## InSnSb(11-20) slab (No. 156), 4.3 Å thick layer
DFT (LDA) results
remark: doubtful: it includes the strain energy of another functional's geometry
surface energy: 0.50 J/m²

## CoCl3 (No. 162), ultrathin sheet, 4-layer slab
HISS results
ionization energy: 8.85 eV

## Cr2CoGe(110) slab (No. 216), 4.0 Å thick layer
DFT (PBEsol) results
remark: doubtful
calculated band gap: 0.00 eV

## YCu6Ge2 (P4/mmm)
DFT (r2SCAN) results
density of states within about 0.4 eV of the Fermi level: 0.310 states/eV per atom